First-principles data

- Ca2Fe3O8 (P-1, triclinic): r²SCAN calculated least direct gap 1.28 eV
- KPt4Si3 (P4/mmm, tetragonal): r²SCAN volume 17.0 Å³ per atom
- ZrTaSe4 (P2/m, monoclinic): r2SCAN+rVV10 density 6.88 g/cm³, energy above competing phases 38 meV/atom, cohesive energy 5.40 eV/atom, states at Fermi level 0.35 per eV per atom
- Hg4TeI2 (C2): rev-vdW-DF2 density 8.35 g/cm³
- Y3Ni7Be2 (R-3m, rhombohedral): PBEsol volume 13.3 Å³ per atom
- CsRbCl2 (R-3m): DD-r2SCANH with spin-orbit coupling calculated band gap 8.51 eV
- Ca2Al2O5 (Ima2): r²SCAN volume 11.3 Å³ per atom
- Sr2RhNbO6 (P21/c): PBE density 6.08 g/cm³, energy above competing phases -17 meV/atom, cohesive energy 5.87 eV/atom
- Li6NIBr2 (C2/m, monoclinic): r²SCAN volume 19.9 Å³ per atom
- RbMnF4 (P21/c): PBE volume 16.5 Å³ per atom
- rhombohedral silver antimony telluride: HSE06 net moment 0.00 μB per atom
- cubic sodium selenoantimonate: r2SCAN+rVV10 density 4.11 g/cm³, cohesive energy 3.00 eV/atom
- TiMnPt (P4/nmm, tetragonal): r²SCAN energy of formation -0.62 eV per atom
- pyrochlore sodium antimonate: r²SCAN density 4.74 g/cm³, energy above competing phases 40 meV/atom, cohesive energy 4.18 eV/atom [lab value: NaSbO3 (R-3): density = 4.8 g/cm³ (powder, commercial grade, about 95% pure)]
- V2Ru4BeAs (P4/mmm, tetragonal): r²SCAN density 9.60 g/cm³, cohesive energy 5.55 eV/atom, states at Fermi level 0.12 per eV per atom
- Ba3SeCl4 (I4/mcm): PBE net moment 0.00 μB per atom